At the HSE06+D3(BJ) level, Zn2In2S2Se3 (space group P-3m1) shows a formation energy of -0.67 eV/atom.

According to r2SCAN+D3(BJ), Bi2Cu2YTe2O4 (space group I4/mmm, #139) has a density of states within about 0.4 eV of the Fermi level of 0.159 states/eV per atom.

According to optB88-vdW, C26H20N2O4Te4 (space group C2/c, #15) has an electron effective mass of 2.05 m_e.

At the r²SCAN level, Pt6TiY (space group P4/mmm, #123) shows a lattice constant a of 4.013 Å, a lattice constant c of 7.999 Å, a density of 16.85 g/cm³, a mean distance to the nearest neighbour of 2.766 Å, a shortest distance from Y to its first shell of neighbours of 2.838 Å and a longest distance from Y to its first shell of neighbours of 2.927 Å.

At the r2SCAN+D3(BJ) level, IAtCl2 (space group P-1) (at 1.5 GPa) shows a volume of 32.0 Å³/atom.

According to HSE06, N-Nb2O5 (space group C2/m) (-3.6% biaxial strain in the (001) plane) has a longest distance from O to its first shell of neighbours of 1.966 Å and a strain normal to the (001) plane of 1.428 %.

At the PBEsol level, SnTi (space group P63/mmc, #194) shows a lowest optical phonon at the zone centre (negative if imaginary) of 44.96 cm⁻¹.

At the PET-OMat-S (machine-learned potential) level, AlTa5 (space group C2/m, #12) shows a bulk modulus of 168 GPa.